Formula, System, Functional, Remark, Enthalpy of mixing from the two-dimensional end members SiC and GeC of the same structure type [meV atom⁻¹]
ordered Si₀.₅Ge₀.₅C, 2D sheet, PET-MAD-S 1.6 (machine-learned potential), doubtful: the cell and its end members may not have kept one structure, 3.182